First-principles data

* YKS2 [R-3m], (11-20) face, 6.1 Å film: r2SCAN surface formation energy 0.85 J/m2
* rutile-type ZrO2, (001) face, 9.7 Å film: PBE (remark: doubtful: it includes the strain energy of another functional's geometry) surface formation energy 1.54 J/m2; vs experiment: ZrO2 (monoclinic, P21/c): mean surface energy = 3.4 J/m² (surface enthalpy, anhydrous surface, averaged over facets, calorimetry on nanoparticles)
* orthorhombic PtSi, (100) face, 8.5 Å film: PBE surface formation energy 1.47 J/m2
* alpha-W, (110) face, 13.5 Å film: PBE (remark: doubtful: it includes the strain energy of another functional's geometry) surface formation energy 3.29 J/m2; vs experiment: W (bcc, Im-3m): mean surface energy = 2.8 J/m²
* SnMg3 [Pm-3m], (111) face, 12.8 Å film: PET-OMAD-S (machine-learned potential) surface formation energy 0.56 J/m2
* wurtzite InAs [P63mc], (10-10) surface, 3.7 Å film: PBEsol surface formation energy 0.42 J/m2; vs experiment: InAs (F-43m): surface energy = 0.43 J/m² (single crystal, (110) face, indentation)
* Co2Pd4Si3 [Amm2], (010) face, 20.6 Å film: PBEsol surface formation energy 2.24 J/m2
* ZrS2 [Pca21], (100) surface, 12.8 Å film: MACE-MPA-0+D3(BJ) (machine-learned potential) surface formation energy 1.26 J/m2
* Cd2MgSeTe2 [Cm], (010) face, 6.7 Å film: LAK (remark: doubtful: it includes the strain energy of another functional's geometry) surface formation energy 0.37 J/m2
* NiTiSi4 [R-3m], (11-20) face, 5.5 Å film: PBEsol surface formation energy 1.69 J/m2
* VNbO4 [Imm2], (100) surface, 6.0 Å film: PBEsol (remark: doubtful: it includes the strain energy of another functional's geometry) surface formation energy 0.51 J/m2
* tetrataenite (FeNi), (110) face, 8.7 Å film: MEAM (force field) surface formation energy 2.09 J/m2
* Ni2Ge [P6_3/mmc], (10-10) face, 6.9 Å film: PBEsol surface formation energy 1.88 J/m2
* tetragonal gamma-AlLiO2, (001) face, 7.8 Å film: LDA (remark: doubtful: it includes the strain energy of another functional's geometry) surface formation energy 1.84 J/m2
* zincblende HfC, (110) face, 7.1 Å film: PET-OMat-S (machine-learned potential) surface formation energy 1.87 J/m2; vs experiment: HfC (phase not stated): mean surface energy = 1.825 J/m² (1773 K, multiphase equilibrium)
* BaSrF4 [P4/nmm], (100) surface, 6.3 Å film: r2SCAN surface formation energy 0.57 J/m2
* HfOs [Pm-3m], (110) surface, 11.4 Å film: MACE-MPA-0 (machine-learned potential) surface formation energy 2.23 J/m2
* MgHgZn2S4 [P3m1], (11-20) surface, 5.9 Å film: PBEsol surface formation energy 0.44 J/m2
* Al2PtRh [P4/mmm], (110) face, 8.8 Å film: r2SCAN (remark: doubtful: it includes the strain energy of another functional's geometry) surface formation energy 1.31 J/m2
* zincblende BP, (110) face, 9.6 Å film: PBEsol (remark: doubtful: it includes the strain energy of another functional's geometry) surface formation energy 2.17 J/m2
* rocksalt PbSe [Fm-3m], (110) face, 8.7 Å film: PET-MAD-S 1.6 (machine-learned potential) surface formation energy 0.28 J/m2
* O3-type CrNaS2, (11-20) face, 7.1 Å film: PBE (remark: doubtful: it includes the strain energy of another functional's geometry) surface formation energy 0.82 J/m2
* A7 Sb, (11-20) face, 15.1 Å film: PBEsol surface formation energy 0.46 J/m2
* β-Ga2O3, (100) face, 17.9 Å film: MACE-MPA-0 (machine-learned potential) surface formation energy 0.44 J/m2
* ordered Hf0.5Zr0.5Si [P2_1/m], (100) face, 10.6 Å film: MACE-MPA-0 (machine-learned potential) surface formation energy 1.90 J/m2
* In3P2As [P3m1], (11-20) surface, 4.2 Å film: r2SCAN surface formation energy 0.54 J/m2
* CuAuSb [Pmm2], (010) face, 14.7 Å film: r2SCAN (remark: doubtful: it includes the strain energy of another functional's geometry) surface formation energy 0.57 J/m2
* Pd [Fm-3m], (111) face, 6.8 Å film: r2SCAN surface formation energy 1.54 J/m2; vs experiment: Pd (fcc, Fm-3m): mean surface energy = 2.1 J/m²
* fcc Ni, (111) face, 6.0 Å film: WC (remark: doubtful: it includes the strain energy of another functional's geometry) surface formation energy 2.28 J/m2; vs experiment: Ni (Fm-3m): mean surface energy = 1.94 J/m² (at melting point, in vacuum, zero creep)
* omega-phase Ti, (0001) face, 9.3 Å film: MEAM (force field) surface formation energy 1.86 J/m2; vs experiment: Ti (phase not stated): mean surface energy = 1.7 J/m² (high temperature, printed temperature unit doubtful)
* Au [Fm-3m], (311) face, 3.7 Å film: PET-OMat-S (machine-learned potential) surface formation energy 0.85 J/m2; vs experiment: Au (Fm-3m): mean surface energy = 1.37 J/m² (in ultra high vacuum or helium)
* fcc Ag, (111) face, 11.7 Å film: PBEsol surface formation energy 1.00 J/m2; vs experiment: Ag (Fm-3m): mean surface energy = 1.14 J/m²